DFT results

According to r2SCAN on HSE06 geometries, Au on Si's site next to C on Si's site in diamond cubic Si (Fd-3m) (charge 0, spin 1/2, about Cs symmetry, nucleus: Si with 4 Si at 2.35 to 2.38 Å, 7.63 Å from the atom with the most spin, mean of 2 alike) has a spin density integrated over the atom's Voronoi cell of 0.017 electrons.

At the PBEsol on HSE06 geometries level, Pb on the Si site in alpha-quartz SiO2 (#154) (charge +1, spin 1/2, about C1 symmetry, nucleus: Pb with 4 O at 1.97 to 2.21 Å, part of the defect, 2.21 Å from the atom with the most spin) (remark: HSE06, which gave the structure, may spread the hole too far) shows a spin density integrated over the atom's Voronoi cell of -0.005 electrons.

At the PBEsol on HSE06 geometries level, Au at an interstitial site in β-Si3N4 (charge -2, spin 1/2, about Cs symmetry, nucleus: Si with 4 N at 1.69 to 1.75 Å, 3.17 Å from the atom with the most spin, mean of 2 alike) (remark: this charge is never the stable one) shows a spin density integrated over the atom's Voronoi cell of 0.015 electrons.

At the HSE06 level, C on the N site neighboring a N-site vacancy in sinoite (Si2N2O) (charge -1, spin 1/2, about C1 symmetry, nucleus: Si with 1 O at 1.66 Å, 1 N at 1.75 Å and 1 C at 1.76 Å, 2.99 Å from the atom with the most spin) shows a spin density integrated over the atom's Voronoi cell of 0.167 electrons, a spin-up minus spin-down s occupation in the atom's PAW sphere of 0.028 electrons, a l = 1 component of the spin population in the atom's PAW sphere of 0.046 electrons and a d-projected spin magnetization within the atom's PAW sphere of 0.013 electrons.